1. BaAgSb (space group P-6m2), Sn substituting for Sb (site 2 of 2), 1 in 12: HSE06 theoretical largest gap near E<sub>F</sub> 0.362 eV, theoretical energy gap between occupied and unoccupied states 0.000 eV
2. InGa<sub>3</sub>Te<sub>3</sub>S (space group P3m1, #156): MS-PBEl theoretical largest gap near E<sub>F</sub> 0.491 eV, theoretical energy gap between occupied and unoccupied states 0.491 eV
3. chalcopyrite CdSnP<sub>2</sub> (space group I-42d, #122), tellurium-on-tin substitution, site fraction 1/8: B1WC theoretical largest gap near E<sub>F</sub> 0.582 eV, theoretical energy gap between occupied and unoccupied states 0.582 eV; vs measured: undoped CdSnP2 (chalcopyrite, I-42d): band gap 1.17 eV
4. Al<sub>2</sub>Te<sub>3</sub> (space group Cc, #9): HSE06 theoretical largest gap near E<sub>F</sub> 2.219 eV, theoretical energy gap between occupied and unoccupied states 2.219 eV; vs measured: Al2Te3 (phase not stated): band gap 2.5 eV
5. TiPtS<sub>2</sub>Se<sub>2</sub> (space group Pm, #6), neutral selenium-on-platinum antisite, periodic cell with 24 atoms: DD-RSH-CAM theoretical largest gap near E<sub>F</sub> 1.092 eV, theoretical energy gap between occupied and unoccupied states 1.092 eV
6. InGa<sub>2</sub>Al<sub>3</sub>As<sub>6</sub> (space group Pmm2, #25), neutral arsenic vacancy (next to 2 Ga and 2 In), periodic cell with 24 atoms: HSE06 theoretical largest gap near E<sub>F</sub> 0.847 eV, theoretical energy gap between occupied and unoccupied states 0.000 eV
7. Ga<sub>5</sub>Al<sub>2</sub>P<sub>4</sub>Sb<sub>3</sub> (space group Cm, #8), sulfur-on-antimony substitution (site 2 of 3), site fraction 1/9: HSE06 theoretical largest gap near E<sub>F</sub> 0.364 eV, theoretical energy gap between occupied and unoccupied states 0.000 eV
8. In<sub>5</sub>Al<sub>2</sub>As<sub>7</sub> (space group I-4m2, #119), titanium-on-indium substitution (site 3 of 3), site fraction 1/10: TASK (remark: doubtful) theoretical largest gap near E<sub>F</sub> 0.378 eV
9. AlB<sub>5</sub>P<sub>4</sub>As<sub>2</sub> (space group P3m1, #156): r2SCAN theoretical largest gap near E<sub>F</sub> 0.383 eV, theoretical energy gap between occupied and unoccupied states 0.383 eV
10. Zn4S2SeTe (space group P-4m2), neutral Se vacancy, 32-atom cell: r2SCAN0 theoretical largest gap near E<sub>F</sub> 3.069 eV, theoretical energy gap between occupied and unoccupied states 3.069 eV
11. HfZrGe2O8 (space group Pm), neutral H interstitial, 24-atom cell: HSE06 theoretical largest gap near E<sub>F</sub> 3.611 eV, theoretical energy gap between occupied and unoccupied states 0.000 eV
12. Ga5Al2N5P2 (space group P1): MS-PBEl theoretical largest gap near E<sub>F</sub> 0.248 eV, theoretical energy gap between occupied and unoccupied states 0.248 eV